- amorphous In-Ga-Zn oxide (In:Ga:Zn = 1:1:4), Ga atom (bonded to 4 O; 3.27 Å from the defect) at interstitial H (charge +1; as a hydroxyl; nearest metals Zn at 2.3 Å, Ga at 2.4 Å, Zn at 2.5 Å, Ga at 2.6 Å and Zn at 3.1 Å): r²SCAN (remark: not checked against measurements; a learned potential made the glass; includes a lasting rearrangement of the glass; without the cell's charged background, about 0.2 eV higher per unit of positive charge; with the core hole its sign may differ) initial-state Ga 1s core-level binding energy shift relative to the Ga average in the defect-free film 0.16 eV, Ga 1s binding energy shift in the initial-state approximation, relative to the same atom without the defect -0.02 eV
- amorphous Ga-Zn oxide (Ga:Zn = 5:1), Ga atom (bonded to 4 O; 2.87 Å from the defect) at interstitial H (charge -1; as H on metal; nearest metals Ga at 1.6 Å, Zn at 2.2 Å, Zn at 2.8 Å, Ga at 2.9 Å and Ga at 3.0 Å): r²SCAN (remark: not checked against measurements; a learned potential made the glass; usually not the lowest form at this charge; without the cell's charged background, about 0.2 eV higher per unit of positive charge; with the core hole its sign may differ) initial-state Ga 1s core-level binding energy shift relative to the Ga average in the defect-free film 0.40 eV, Ga 1s binding energy shift in the initial-state approximation, relative to the same atom without the defect 0.00 eV
- amorphous indium gallium zinc oxide with an atomic ratio of In:Ga:Zn = 3:2:1, Ga atom (neighbours O at 1.80, 1.83, 1.84 and 1.99 Å; nearest metal In at 2.89 Å; 2.34 Å from the defect) at an O vacancy (charge +2; the missing O was bonded to 2 In and 1 Ga; nearest metals Ga at 2.3 Å, In at 2.5 Å, In at 2.6 Å, Zn at 2.9 Å and In at 3.1 Å): r²SCAN (remark: not checked against measurements; a learned potential made the glass; without the cell's charged background, about 0.2 eV higher per unit of positive charge; with the core hole its sign may differ) initial-state Ga 1s core-level binding energy shift relative to the Ga average in the defect-free film 0.09 eV, Ga 1s binding energy shift in the initial-state approximation, relative to the same atom without the defect 0.55 eV
- a-Ga-Zn-O (cation ratio Ga:Zn = 1:5), Ga atom (bonded to 4 O; 3.61 Å from the defect) at an O vacancy holding one H (charge +1; as H on metal; the missing O was bonded to 4 Zn; nearest metals Zn at 1.9 Å, Zn at 2.0 Å, Zn at 2.0 Å, Zn at 2.4 Å and Zn at 3.1 Å): r²SCAN (remark: not checked against measurements; a learned potential made the glass; without the cell's charged background, about 0.2 eV higher per unit of positive charge; with the core hole its sign may differ) initial-state Ga 1s core-level binding energy shift relative to the Ga average in the defect-free film 0.20 eV, Ga 1s binding energy shift in the initial-state approximation, relative to the same atom without the defect -0.09 eV
- amorphous indium gallium zinc oxide with an atomic ratio of In:Ga:Zn = 4:2:3, Ga atom (bonded to 5 O; 3.75 Å from the defect) at an O vacancy with one H 3.5 Å away (charge -1; as H on metal; the missing O was bonded to 3 In and 1 Zn; the metals nearest to the vacant site are In at 1.9 Å, In at 2.2 Å, In at 2.2 Å, In at 2.4 Å and Zn at 2.9 Å): r²SCAN (remark: not checked against measurements; a learned potential made the glass; it may ionize in a larger cell; metals trap two of the electrons, and in HSE06 such forms are almost never as stable as charge +1; without the cell's charged background, about 0.2 eV higher per unit of positive charge; with the core hole its sign may differ) initial-state Ga 1s core-level binding energy shift relative to the Ga average in the defect-free film -0.27 eV, Ga 1s binding energy shift in the initial-state approximation, relative to the same atom without the defect -0.07 eV
- a-In-Ga-O (cation ratio In:Ga = 3:1), Ga atom (bonded to 4 O; to 6 O without the defect; 2.49 Å from the defect) at an O vacancy holding one H (charge +1; as H on metal; the missing O was bonded to 3 In and 1 Ga; nearest metals In at 2.0 Å, In at 2.4 Å, Ga at 2.5 Å, In at 2.6 Å and In at 2.8 Å): r²SCAN (remark: not checked against measurements; a learned potential made the glass; includes a lasting rearrangement of the glass; without the cell's charged background, about 0.2 eV higher per unit of positive charge; with the core hole its sign may differ) initial-state Ga 1s core-level binding energy shift relative to the Ga average in the defect-free film 0.18 eV, Ga 1s binding energy shift in the initial-state approximation, relative to the same atom without the defect 0.16 eV
- a-Ga-Zn-O (cation ratio Ga:Zn = 2:1), Ga atom (bonded to 4 O; 2.63 Å from the defect) at an O vacancy holding one H (charge +1; as H on metal; the missing O was bonded to 2 Ga and 1 Zn; nearest metals Ga at 2.1 Å, Zn at 2.4 Å, Ga at 2.5 Å, Ga at 2.6 Å and Zn at 3.2 Å): r²SCAN (remark: not checked against measurements; a learned potential made the glass; without the cell's charged background, about 0.2 eV higher per unit of positive charge; with the core hole its sign may differ) initial-state Ga 1s core-level binding energy shift relative to the Ga average in the defect-free film 0.17 eV, Ga 1s binding energy shift in the initial-state approximation, relative to the same atom without the defect 0.34 eV
- amorphous indium gallium zinc oxide with an atomic ratio of In:Ga:Zn = 2:3:1, Ga atom (bonded to 4 O and 1 H; to 5 O without the defect; 1.92 Å from the defect) at an O vacancy holding one H (charge -1; as H on metal; the missing O was bonded to 1 In, 2 Ga and 1 Zn; nearest metals Zn at 1.6 Å, Ga at 2.0 Å, Ga at 2.1 Å, In at 2.5 Å and Ga at 2.9 Å): r²SCAN (remark: not checked against measurements; a learned potential made the glass; it may ionize in a larger cell; metals trap two of the electrons, and in HSE06 such forms are almost never as stable as charge +1; without the cell's charged background, about 0.2 eV higher per unit of positive charge; with the core hole its sign may differ) initial-state Ga 1s core-level binding energy shift relative to the Ga average in the defect-free film 0.10 eV, Ga 1s binding energy shift in the initial-state approximation, relative to the same atom without the defect 0.28 eV